{"formula": "AgCuSe2", "sg": "P21/c", "xc": "r2SCAN+rVV10", "density [g/cm³]": 6.84, "energy above competing phases [meV/atom]": 78, "cohesive energy [eV/atom]": 3.25}